MgO [Pm3̄n]
functional: DFT (PBE)
E_form: -2.6 eV atom⁻¹
experimental value: MgO (phase not stated): formation enthalpy -146.1 kcal/mol (291 K, possibly amorphous, state uncertain)

VO₂ [Imma]
functional: SevenNet-l3i5 (machine-learned potential)
total energy with respect to the I4/mmm structure: -28.18 meV per atom

B₃AlP₂As₂ [R3m]
functional: TPSS
remark: doubtful: it includes the strain energy of another functional's geometry
E_form: -0.1 eV atom⁻¹

VReSe₄ [P6̄m2]
functional: rev-vdW-DF2
magnetization M: 0.0 μ_B/atom

CaH₂GeO₄ [I4̄2d]
functional: SevenNet-l3i5 (machine-learned potential)
lowest optical phonon frequency at Γ (imaginary shown as negative): -572.0 cm-1

ZrWC [Fmmm]
functional: DFT (PBEsol)
volumetric mass density: 12.27 g/cc
mean NN distance: 2.399 angstrom

ZrSi₃O₈ [R3m]
functional: PET-OMAD-S+D3(BJ) (machine-learned potential)
volume per atom: 20 Å^3/atom

eskolaite (Cr₂O₃), at 10 GPa
functional: rev-vdW-DF2
highest spin moment of any atom: 2.556 μB
experimental value: Cr2O3 (corundum, R-3c) at ambient pressure: ordered moment 2.8 μB (for Cr, neutron diffraction)